First-principles data

optPBE-vdW gives Au2HgGeS4 (I-42m) a formation enthalpy of -0.13 eV/atom.

r2SCAN predicts that VAl2Mo2C5 (R3m, rhombohedral) has a formation enthalpy of 0.00 eV/atom.

PBEsol gives HfAuB4 (P6/mmm, hexagonal) a formation enthalpy of -0.10 eV/atom.

r2SCAN+rVV10 gives VTi4S6Se4 (P3m1, trigonal) (remark: doubtful: it includes the strain energy of another functional's geometry) a formation enthalpy of -1.37 eV/atom.